DFT results

Q: What does r2SCAN give for Ca2ScTaO6 (space group P21/m, monoclinic)?
A: The density is 5.46 g/cm³, the energy above competing phases is 23 meV/atom and the cohesive energy is 6.80 eV/atom.

Q: What does r2SCAN+U give for Rb4Cu2HgO4 (space group C2/m, monoclinic) (temperature: 300)?
A: The lattice thermal conductivity in its best direction at 300 K by the Boltzmann equation in r2SCAN+U is 0.81 W/(m K), the mean lattice thermal conductivity with one isotope of each element at 300 K by the Boltzmann equation in r2SCAN+U is 0.70 W/(m K), the share of the heat-carrying phonons' scattering that is by four-phonon collisions at 300 K by the Boltzmann equation in r2SCAN+U is 13.0 %, the free path beyond which half of the heat is carried at 300 K by the Boltzmann equation in r2SCAN+U is 8.2 nm, the lattice thermal conductivity along a at 300 K by the Boltzmann equation in r2SCAN+U is 0.61 W/(m K) and the lattice thermal conductivity along b at 300 K by the Boltzmann equation in r2SCAN+U is 0.81 W/(m K).

Task: estimate the r2SCAN, from the optical spectrum result for Hf19N18 (space group R-3) (wavelength: 633, thickness: 10).
Answer: plasma energy of the free electrons 4.24 eV

Q: What does PBEsol give for Mg3Al8Si3P14 (space group P1, triclinic)?
A: The net moment is 0.0 μB per atom.